Task: estimate the DFT (r2SCAN) result for GB self-diffusion in hcp Ru (along the (10-12)[1-210] symmetric tilt GB) (remark: this method missed its lab check; may depend on the cell's width).
Answer: activation energy difference relative to bulk diffusion, along the easiest direction -1.62 eV

Task: estimate the DFT (r2SCAN) result for an O atom (bonded to 2 Ga and 1 Zn; to 1 In, 2 Ga and 1 Zn without the defect; 3.92 Å from the defect) at an O vacancy holding one H (charge -1; as H on metal; the missing O was bonded to 2 In and 1 Zn; nearest metals Zn at 1.7 Å, In at 1.7 Å, In at 2.3 Å, Zn at 3.2 Å and In at 3.3 Å) in low-density amorphous InGaZnO4 (5.53 g/cm³) (remark: such values missed their lab check; a learned potential made the glass; metals trap two of the electrons, and in HSE06 such forms are almost never as stable as charge +1; the sign means little, as η is near 1).
Answer: ¹⁷O quadrupolar coupling constant C_Q 2.63 MHz and asymmetry parameter η of the electric field gradient tensor 0.94

Task: estimate the harmonic transition-state theory on r2SCAN+rVV10//rev-vdW-DF2 result for the step SiH4* + Cl* → SiH3* + HCl* on NiSi2(111) with Si termination (remark: the same calculation in rev-vdW-DF2 missed its lab check on barriers; only an estimate, as no saddle converged).
Answer: log10 of the forward reaction rate per site in s⁻¹ at unit coverages and 200 °C -1.7, log10 of the forward reaction rate per site in s⁻¹ at unit coverages and 300 °C 0.6, log10 of the forward reaction rate per site in s⁻¹ at unit coverages and 400 °C 2.1 and common logarithm of the rate constant of the back reaction in s⁻¹ per site, at 300 °C and unit coverages 5.9

Task: estimate the LAK on r2SCAN geometries result for a Ga atom (bonded to 5 O at 1.89 to 2.10 Å) in non-crystalline In–Ga–Zn oxide with [In]:[Ga]:[Zn] = 4:2:3 (pristine, quenched model 5) (remark: such values missed their lab check; a learned potential made the glass; the sign means little, as η is near 1).
Answer: nuclear quadrupole coupling constant C_Q of ⁷¹Ga 8.6 MHz

Task: estimate the r2SCAN with semicore states result for an O atom (bonded to 3 In and 1 Zn at 2.05 to 2.25 Å) in non-crystalline In–Ga–Zn oxide with [In]:[Ga]:[Zn] = 4:1:1 (pristine, quenched model 1) (remark: such values missed their lab check; a learned potential made the glass).
Answer: ¹⁷O quadrupolar coupling constant C_Q 0.99 MHz

Task: estimate the DFT (r2SCAN) result for a vanadium substitutional on In in bixbyite diindium trioxide [Ia-3] (most stable configuration of each charge state) (remark: not checked against measurements).
Answer: relaxation volume for q = +1, E_F at the VBM -8.5 Å^3 and Ω_rel for q = +1 with E_F at the conduction-band minimum -3.1 Å^3

Task: estimate the r2SCAN+rVV10 result for pyridine adsorbed on amorphous HfO2 with 6.7 F per nm² (adsorbed without dissociation, 0.84/nm²) (remark: one small patch, and a learned potential made the glass; the surface is metastable, as it has a lower form).
Answer: length of the shortest adsorbate-to-surface N-Hf bond 2.46 Å and largest change in C–N bond distance upon adsorption 0.012 Å

Task: estimate the DFT (r2SCAN) result for an isolated Al adatom on C2/m-phase CuAl(20-1) with Al/Cu termination (lowest-energy (1×1) reconstruction found, cell with β = 125°) (remark: this method missed its lab check on pure metals' adatoms; this form of the face wouldn't be stable in equilibrium).
Answer: migration barrier along [0-10] 0.48 eV, sum of formation and migration energies for diffusion along [0-10], stoichiometric composition at 300 °C 0.83 eV, activation energy for migration across [0-10] 1.08 eV and activation energy Q for diffusion transverse to [0-10], formation plus migration, at exact stoichiometry and 300 °C 1.43 eV

Task: estimate the DFT (r2SCAN) result for polar orthorhombic (Pca21) HfO2 with La on 3.12% of the cation sites, Gd on 3.12% of the cation sites and compensating vacancies on 1.56% of the O sites (stress-free, one quasi-random Hf30LaGdO63 cell, single domain, axis 1 the long one and 3 along the polarization as counted from fluorite) (remark: not checked against measurements).
Answer: elastic constant C44 91 GPa, elastic constant C55 83 GPa and elastic constant C66 120 GPa

Q: What does r2SCAN+rVV10 give for the reaction NH2* + H* → NH* + H2(g) (elimination from an adsorbed fragment; the group's H leaves with the other site's H) at two neighbouring top atoms (In-NH2 and In-H) on H-terminated InN(0001) apart from the reaction site (0.75 ML H coverage, 1.30 nm² surface cell) (remark: the surface rearranged as it relaxed)?
A: The ZPE correction to the barrier is -0.13 eV and the zero-point vibrational contribution to the energy of reaction to the separated products is -0.22 eV.

Task: estimate the RPBE//rev-vdW-DF2 result for the overall ALD reaction Mo(C6H6)(CO)3(g) + 6 O2(g) → Mo(s) + 6 CO2(g) + 3 CO(g) + 3 H2(g) (remark: this method missed its lab check, putting depositions too far uphill).
Answer: E_elec(products) − E_elec(reactants) -21.33 eV, Gibbs free energy of reaction at 200 °C and 1 bar partial pressure of each gas -24.89 eV, Gibbs free energy of reaction at 300 °C and 1 bar partial pressure of each gas -25.52 eV and Gibbs free energy of reaction at 400 °C and 1 bar partial pressure of each gas -26.16 eV

Task: estimate the hybrid DFT (HSE06) result for oxygen vacancy with 2 incorporated fluorine atoms near the interface of amorphous HfO2 on amorphous InGa3Zn2O8 (0.7 Å into the a-InGa3Zn2O8 from interface 1) (remark: one site in one model).
Answer: total spin magnetization in charge state 0 0.00 μB

Task: estimate the transition-state theory on ωB97M-V//PBE0-D3(BJ) result for the gas-phase reaction Y(tBu)3 → YH(tBu)2 + Me2C=CH2 (remark: not checked against measurements; the saddle lies below the separated products).
Answer: log10 of the high-pressure-limit unimolecular rate constant k∞ in s⁻¹ at 200 °C 6.6, log10 of the high-pressure-limit unimolecular rate constant k∞ in s⁻¹ at 300 °C 7.8 and log10 of the high-pressure-limit unimolecular rate constant k∞ in s⁻¹ at 400 °C 8.6

Q: What does ωB97M-V/SMD//B3LYP-D4 with no outer waters give for C10H17N2O8(1+) (solvent: water) (singlet, protonated at amine N ×2 and carboxyl O ×3; ligand, in any protonation state: ethylenediaminetetraacetate)?
A: The q_IAO(most negative donor atom) is -0.72 e and the q_IAO(most positive H) is 0.442 e.

Task: estimate the PBEsol ΔSCF on HSE06 geometries result for the mean line of the regular Si atoms inside the amorphous SiO2 in a stack of SiO2 film on a relaxed Si0.5Ge0.5(001) substrate (remark: one small model of the interface; the alloy is an ordered stand-in; the frozen core made Si's shifts 12% too large in test molecules; includes this model's interface dipole).
Answer: core-level shift (CLS) of Si 2p from its mean binding energy at interior sites of the Si0.5Ge0.5 3.87 eV

Q: What does scalar-relativistic r2SCAN give for an isolated neutral Ar–Sc atom pair (pair potential normalized to the Coulomb repulsion of the bare nuclei, lowest electronic state obtained) (remark: not checked against measurements)?
A: The screening function of the repulsive pair potential at 1.8 Å is 0.00159, the screening function of the repulsive pair potential at 2 Å is 0.000832, the screening function of the repulsive pair potential at 2.2 Å is 0.000452, the screening function of the repulsive pair potential at 2.4 Å is 0.000269, the screening function of the repulsive pair potential at 2.6 Å is 0.000171 and the screening function of the repulsive pair potential at 2.8 Å is 0.000117.

Q: What does LAK on r2SCAN geometries give for interstitial H (charge 0; as H on metal; nearest metals Zn at 1.8 Å, Ga at 2.6 Å, Ga at 2.7 Å, Ga at 2.8 Å and Ga at 2.9 Å) in amorphous ternary oxide containing gallium and zinc in a mole ratio of 1 to 1 (remark: not checked against measurements; a learned potential made the glass; this form is never the stable one in HSE06)?
A: The standard deviation of the full EPR spectrum due to In, Ga and H hyperfine splittings is 19.4 mT, the square root of the second central moment of the full EPR spectrum due to In, Ga and H hyperfine interactions without the nucleus contributing most is 2.2 mT and the spin PR (fraction of the ~160-atom supercell) is 0.031.

Task: estimate the DFT (r2SCAN) result for Cl substituting for Ir at the metastable form of the coincidence interface of IrAl(110) with O-terminated α-quartz SiO2(0001) (most stable site, one solute atom per 1.27 nm², matched at 10:6 surface cells, rotated by 0°, SiO2 strained by 1.4% and -0.6%) (remark: an idealized interface, with no sites tried inside the SiO2; the partner has distorted; the clean interface may be only metastable; the host has moments that may be an artifact).
Answer: r_min(Cl–Ir) measured from the solute 2.39 Å, r_min(Cl–O) measured from the solute 3.03 Å, r_min(Cl–Al) measured from the solute 3.24 Å, r_min(Cl–Si) measured from the solute 3.30 Å, Bader charge on the Cl solute atom -0.45 e and Cl solute Voronoi volume 21.2 Å^3

Task: estimate the scalar-relativistic r2SCAN result for an isolated neutral Sn–Lu atom pair (lowest-energy electronic solution found, head-on encounter, energy as E_CM) (remark: not checked against measurements).
Answer: minimum interatomic separation R_min in a collision at 1 eV 2.136 Å, minimum interatomic separation R_min in a collision at 3 eV 2.015 Å, minimum interatomic separation R_min in a collision at 10 eV 1.784 Å, minimum interatomic separation R_min in a collision at 30 eV 1.528 Å, minimum interatomic separation R_min in a collision at 100 eV 1.234 Å and minimum interatomic separation R_min in a collision at 300 eV 0.973 Å

Q: What does DFT (r2SCAN) give for the recoil ejection of SiCl3 from the surface of HCl-modified Si(100) (6.8 HCl nm⁻² added to the bare p(2×2) buckled-dimer surface) (1.18 nm² cell, 0 K, initial velocity along the outward normal given to the whole SiCl3 unit, which is anchored by 1 Si-Si bond and whose Si sits 1.03 Å below the top atom) (remark: this method missed its lab check on differences between elements' cohesive energies)?
A: The unrelaxed removal energy of neutral SiCl3 (all atoms fixed) is 2.89 eV.

Q: What does RPBE + defect scattering theory give for zirconium trialuminide [Pm-3m] (remark: not checked against measurements; this defect holds the excess only above a site fraction of about 8e-04 at 400 °C)?
A: The off-stoichiometry residual resistivity coefficient per at.% Zr excess, for Zr atoms occupying Al sites at low defect concentration is 18.3 μΩ cm.

Q: What does r2SCAN+rVV10 give for a P atom (bonded to 3 O and C) of intact adsorbed BuPO3H2 on dried amorphous SiO2, with strained, exposed Si and 1.4 free OH per nm² (coverage 0.69 per nm²) (remark: one small patch, and a learned potential made the glass; the surface is metastable, as it has a lower form; at best metastable, as a reacted form is lower)?
A: The shortest P–O bond is 1.54 Å, the maximum bond distance r_max(P–O) is 1.56 Å, the P–C bond length is 1.76 Å and the height relative to the topmost heavy atom of the surface before adsorption is 0.4 Å.

Task: estimate the dielectric-dependent range-separated hybrid r2SCAN result for a single-atom Ti adsorbate on the Se face of unsupported Janus 2H WSSe monolayer (remark: the same atoms are lower as another defect; such values missed their lab check).
Answer: transition level ε(+/0) measured from the VBM 1.48 eV, transition level ε(+/0) measured down from the CBM 1.29 eV and vacuum-referenced (+1/0) charge transition level -4.64 eV

Q: What does r2SCAN+rVV10//PBE0-D3(BJ) give for the gas-phase reaction SiI3OCH3 → SiI2OCH3 + I?
A: The ΔH_298K of reaction is 278.0 kJ mol⁻¹.

Q: What does LDA on rescaled PBEsol geometries give for the [11-2]-oriented open step edge on the (111) face of iridium [Fm-3m] (no reconstruction, monolayer-high) (remark: the same calculation in r2SCAN+rVV10 missed its lab check)?
A: The step line energy normalized to that of the B step (close-packed, triangular microfacet) is 1.25 and the step formation energy β per unit length extrapolated to infinite terrace width from 5.4–13.6 Å wide terraces is 306.1 meV/Å.

Task: estimate the transition-state theory with Eckart tunneling on PBE0-D3(BJ)//ωB97X-D3(BJ) result for the gas-phase reaction Ru(C2H5)Cp(CO)2 + cyclo[OSiH2OSiH2OSiH2OSiH2] → Ru(OSiH2OSiH2OSiH2OSiH2CH2CH3)Cp(CO)2 (second reactant: a molecular model of a siloxane ring of four Si; surface modeled: silica) (remark: not checked against measurements; part of the path wasn't followed, so the barrier may be higher).
Answer: log10 of the high-pressure-limit rate constant (cm³ molecule⁻¹ s⁻¹) at 100 °C -50.7, log10 of the high-pressure-limit rate constant (cm³ molecule⁻¹ s⁻¹) at 200 °C -43.5, log10 of the high-pressure-limit rate constant (cm³ molecule⁻¹ s⁻¹) at 300 °C -38.8 and log10 of the high-pressure-limit rate constant (cm³ molecule⁻¹ s⁻¹) at 400 °C -35.4

Q: What does B2GP-PLYP-D3(BJ)//ωB97X-D3(BJ) give for the gas-phase dissociative ionization e⁻ + NH2 → NH + H⁺ + 2 e⁻ (remark: not checked against measurements)?
A: The 0 K thermochemical threshold energy is 17.46 eV.

Q: What does PBE0-D3(BJ)//ωB97X-D3(BJ) give for gaseous TiOBr (name: bromooxotitanium) (remark: not checked against measurements)?
A: The vertical ionization energy is 8.63 eV, the adiabatic ionisation energy is 8.02 eV, the vertical electron affinity (VEA) is 1.49 eV, the adiabatic electron affinity is 1.60 eV and the E(neutral) − E(anion) at the anion's equilibrium geometry is 1.69 eV.

Q: What does ωB97M-V/SMD//B3LYP-D4 give for the third transition state in the aqueous cleavage of the Si-N bond of Si(NH2)2(OH)-NHSiH3 (a cluster model of silicon nitride) by water (helped by NH4⁺) (3 further explicit waters, etchant at 1 mol/L, associative path; at this point: H transfer)?
A: The Si-N Wiberg bond order (bond to the leaving group) is 0.40, the net atomic charge of the silicon centre from intrinsic atomic orbitals is 1.77 e and the IAO-derived partial atomic charge on the N being displaced is -0.93 e.

Q: What does r2SCAN with semicore states give for the 18 Ga atoms in non-crystalline In–Ga–Zn oxide with [In]:[Ga]:[Zn] = 2:1:1 (pristine, quenched model 5) (remark: such values missed their lab check; a learned potential made the glass)?
A: The mean absolute ⁷¹Ga NQCC (C_Q) over all Ga nuclei is 17.4 MHz and the mean absolute ⁷¹Ga C_Q of the 17 GaO4 sites is 17.7 MHz.

Q: What does optB88-vdW//r2SCAN+rVV10 give for the reaction O-H* + MoO2Cl2 → O-MoO2Cl* + HCl at a full inhibitor layer of pyrrole (bound by pyrrole + OH* → C4H4N* + H2O; 2.7 per nm²) on amorphous Al2O3 with 7.2 OH per 100 Å² of surface (1.11 nm² periodic slab model) (remark: not checked against measurements; one patch of a glass that a learned potential made; the slab has a lower form)?
A: The E_TS relative to the separated reactants is 0.02 eV, the ΔE‡ (from the adsorbed state) is 1.19 eV, the adsorbed-product state energy with respect to the isolated reactants is -0.37 eV and the reaction energy between isolated reactants and isolated products is -0.04 eV.

Q: What does harmonic transition-state theory on rev-vdW-DF2 give for the reaction CHC(C)O* → CCO* + CH* on Cu(111) (remark: this method missed its lab check on barriers; a lower path, on which other bonds change too, may exist)?
A: The base-10 logarithm of the forward reaction rate constant in s⁻¹ at 200 °C is 7.2, the base-10 logarithm of the forward reaction rate constant in s⁻¹ at 300 °C is 8.3, the base-10 logarithm of the forward reaction rate constant in s⁻¹ at 400 °C is 9.1 and the common logarithm of the rate constant of the back reaction in s⁻¹ per site, at 300 °C and unit coverages is 0.8.